{"compound": "BaZrO3", "space_group": "I4/mcm", "system": "Sc substituting for Zr, 1 in 6", "method": "r²SCAN", "substitution energy [eV]": 2.72}
{"compound": "LaCN2Cl", "space_group": "P21/m", "system": "(010) facet, 4.0 Å film", "method": "GGA-PBEsol", "electron affinity [eV]": 2.81}
{"compound": "PdSe", "space_group": "P-3m1", "system": "Cu substituting for Pd, 1 in 18", "method": "GGA-PBE", "average DOS within approximately ±0.4 eV of the Fermi level [states/eV per atom]": 0.564}
{"compound": "CsCl-type MgY", "system": "(110) facet, 13.4 Å film", "method": "GGA-PBE", "WF [eV]": 3.58}